Calculated properties

r²SCAN run on tetragonal Ag2MgSiTe4 [I-4] finished: V/N = 31 Å³ per atom